| crystal | case | theory | remark | result |
|---|---|---|---|---|
| (101) surface of α-cristobalite SiO2 with a single-silanol density of 4.9 nm⁻² | N atom (in C9H27N3Sn; bonded to H, 2 C and Sn; donating an H bond to O) of reacted Sn(iPr)(NMe2)3 (turned into C9H27N3Sn (with H2 from the slab, on O)), surface concentration Γ = 0.61 nm⁻² | PBEsol ΔSCF on r²SCAN+rVV10 geometries | not checked against measurements; other products may be lower | core-level N 1s binding-energy shift (relative to N bonded to 2 C and Sn in gaseous Sn(iPr)(NMe2)3) 2.50 eV |
| beta-silicon nitride | Ge–vacancy defect pair (Ge_Si–V_Si), charge -2, on the N site with 3 Si at 1.73 Å, atom: N with 1 N at 1.49 Å, 1 Si at 1.76 Å and 1 Ge at 1.80 Å, part of the defect | r²SCAN ΔSCF | such values missed their lab check | N 1s core-level shift with respect to the site-averaged pristine bulk value 0.17 eV; N 1s initial-state CLS vs. site-averaged N in the defect-free host 0.40 eV; core-hole screening component of the N 1s XPS chemical shift with respect to the mean over nitrogen sites in the defect-free crystal -0.23 eV |
| OH-terminated m-HfO2(-111) (terminal OH: 2.3 nm⁻², bridging OH: 2.3 nm⁻²) | N atom (in C4H11HfN2; bonded to 2 C and Hf, and to Hf of the surface; N-C 1.47 to 1.48 Å, N-Hf 2.16 Å, N-surface Hf 2.55 Å) of the adsorbed product of the step O-Hf(NMe2)3* → O-Hf(NMe2)(NMeCH2)* + HNMe2 (earlier: Hf(NMe2)4 binds at O-H and loses NMe2 as HNMe2), surface concentration Γ = 0.76 nm⁻² | r²SCAN ΔSCF on r²SCAN+rVV10 geometries | not checked against measurements; the product may have lower forms | N 1s BE shift from N attached to 2 C and one Hf in TDMAHf vapor 0.38 eV; initial-state N 1s CLS vs N bonded to 2 C and Hf in Hf(NMe2)4(g) 1.47 eV; N 1s binding-energy shift due to final-state effects, relative to nitrogen bonded to 2 C and Hf in gaseous tetrakis(dimethylamido)hafnium -1.09 eV |